{"compound": "Ca2Mg10Al3Ga", "space_group": "C2", "method": "GGA-PBEsol", "remark": "doubtful: the cell and its end members may not have kept one structure", "mixing energy relative to CaMg5Ga2 and CaMg5Al2 in the Immm structure [meV per atom]": 13.38}